Simulation summary

Compound, Space group, System, Theory, σ_abs at the first Li K-edge XAS peak (BSE) [Mb]
ordered Rb0.75Li0.25Cl, "R-3c, rhombohedral", element: Li, the Bethe-Salpeter equation for an X-ray absorption spectrum (on r2SCAN's bands), 7.40